Calculated properties

Compound  Symmetry  Case  Functional  Remark  Result
Al1 Co2 Si2  P3̄m1, no. 164  -  DFT (r2SCAN)  -  density of electronic states g(E) within roughly 0.2 eV on either side of the Fermi level 0.284 states/eV per atom; direction-averaged Drude plasma frequency 4.544 eV; intraband plasma energy for polarisation parallel to the basal plane 4.848 eV; c-axis Drude plasma frequency 3.863 eV; ρ0λ averaged over transport directions 14.00 10⁻¹⁶ Ω m²; (ρλ)_ab 12.04 10⁻¹⁶ Ω m²
Ba2 O1 Sb2 Zn2  P6₃/mmc, no. 194  -  DFT (r2SCAN)  -  hole effective mass (harmonic mean over directions) 0.139 m_e
Pd1 Sc1 Si1  P6̄m2, no. 187  -  DFT (r2SCAN)  doubtful  intrinsic resistivity at 300 K 35 μΩ cm
AlBiSe  P21/m  +2.4% uniaxial strain along [010], other dimensions held  rVV10  -  ΔE vs. the undeformed cell 3.432 meV per atom; uniaxial stress σ (positive in tension) 1.456 GPa